GaN, Mn_Ga, charge +2, spin 1, about C3v symmetry, nucleus: Ga with 4 N at 1.94 to 1.96 Å, 5.53 Å from the atom with the most spin, mean of 6 alike by HSE => ⁶⁹Ga quadrupolar coupling constant CQ 4.98 MHz, EFG asymmetry parameter η 0.58, atomic spin population (Voronoi partitioning) 0.000 electrons